formula, system, method, remark, barrier height from the adsorbed reactant to the transition state [eV], energy of the activated complex relative to the reactant in the gas phase [eV], "ΔE_a,app (covered − clean), with gas-phase reference states [eV]"
MoOCl₄* → MoCl₄* + O* on Mo(110) precovered with 10.7 NH/nm², slab area 1.12 × 10⁻¹⁴ cm² per cell, rev-vdW-DF2, "this method missed its lab check on clean surfaces' barriers; the layer rearranges into a higher form than its reference, and a lower one may exist", 0.77, -2.63, 3.29